DFT results

According to HSE06 on r2SCAN geometries, an O atom (bonded to 2 In and 1 Ga; 3.55 Å from the defect) at an O vacancy holding one H (charge +1; as H on metal; the missing O was bonded to 4 In; nearest metals In at 2.2 Å, In at 2.3 Å, In at 2.5 Å, In at 2.5 Å and Ga at 3.5 Å) in InGaZnO4 (amorphous, low density, 5.53 g/cm³) (remark: such values missed their lab check; a learned potential made the glass) has a ¹⁷O NMR quadrupolar coupling parameter C_Q of 5.64 MHz.